First-principles data

1. cubic SrRuO3 (Pm-3m): GGA-PBEsol mass per unit volume 6.564 g/cc, mean distance to the closest neighbouring atom 2.118 Å, lattice constant a 3.912 Å, shortest Ru–X distance (X any atom) 1.956 Å [experimental value: SrRuO3 (orthorhombic, Pnma): density 6.484 g/cm³]